Simulation summary

According to Meep, on r²SCAN with the gap of G₀W₀@r²SCAN, half-Heusler HfCoBi (gap: G0W0, wavelength: 365, period: 100, width: 30, height: 150) has a wire-grid PER at 365 nm of 49.8 dB and a 365 nm transmittance as a wire-grid polarizer of 58 %.

According to Meep, on r²SCAN, Ag4 Li5 Sb3 in No. 119 has a wire-grid PER at 365 nm of 44.6 dB and a 365 nm transmittance as a wire-grid polarizer of 62 %.

At the Meep, on r²SCAN level, Cu1 Mn2 Re1 Si5 in No. 44 (gap: own, wavelength: 365, period: 100, width: 30, height: 150) shows a wire-grid PER at 365 nm of 48.9 dB and a 365 nm transmittance as a wire-grid polarizer of 52 %.

According to Meep, on r²SCAN with the gap of HSE06, Lu5In5Te8Se2 in R-3m has a wire-grid PER at 365 nm of 66.4 dB.

According to Meep, on r²SCAN with the gap of HSE06, YTaOsPtSb2 in Pmn21 has a wire-grid PER at 365 nm of 59.0 dB and a 365 nm transmittance as a wire-grid polarizer of 59 %.

According to Meep, on r²SCAN, In1 Re5 Y3 in No. 194 has a wire-grid PER at 365 nm of 29.6 dB and a 365 nm transmittance as a wire-grid polarizer of 66 %.

According to Meep, on r²SCAN, Os2IrAl4 in I4/mmm has a wire-grid PER at 365 nm of 36.3 dB and a 365 nm transmittance as a wire-grid polarizer of 62 %.

At the Meep, on r²SCAN with the gap of HSE06 level, half-Heusler HfRhBi shows a wire-grid PER at 365 nm of 55.8 dB and a 365 nm transmittance as a wire-grid polarizer of 57 %.

According to Meep, on r²SCAN, Ag2 Mg5 Sb4 in No. 82 (gap: own, wavelength: 365, period: 100, width: 30, height: 150) has a wire-grid PER at 365 nm of 50.0 dB and a 365 nm transmittance as a wire-grid polarizer of 59 %.

According to Meep, on r²SCAN, Ti2C in P42/mnm has a wire-grid PER at 365 nm of 28.5 dB and a 365 nm transmittance as a wire-grid polarizer of 65 %.

At the Meep, on r²SCAN level, BaBeSi in P4/nmm shows a wire-grid PER at 365 nm of 31.5 dB and a 365 nm transmittance as a wire-grid polarizer of 65 %.

At the Meep, on r²SCAN with the gap of HSE06 level, MgV2Ir3Sb3 in Imm2 shows a wire-grid PER at 365 nm of 51.3 dB and a 365 nm transmittance as a wire-grid polarizer of 59 %.